First-principles data

crystal, symmetry, system, theory, remark, result
cubic Mg2TlCd, No. 216, -, PBEsol+D3(BJ)-ATM, -, N(E) within ~0.2 eV of E_F 0.442 states/eV per atom
FeCoNi2, Fm-3m, -, DFT-PBE, doubtful: it includes the strain energy of another functional's geometry, formation enthalpy 0.14 eV/atom
tetragonal Sr2NbZrO6, No. 123, -, DFT-r2SCAN, without LO-TO splitting, highest phonon wavenumber at q = 0 (without LO–TO splitting) 721 cm^-1
monoclinic CoNi3SiGe3, No. 6, applied [100]–[010] shear of +6.75%, DFT-PBE, -, N(E) within ~0.2 eV of E_F 0.329 states/eV per atom; strain energy per atom 23.16 meV/atom; shear stress 8.237 GPa